Simulation summary

formula & space group & theory & density of electronic states g(E) within roughly 0.4 eV on either side of the Fermi level [states/eV per atom] \\
\hline
hexagonal ScTaInC & #187 & RPBE & 0.371 \\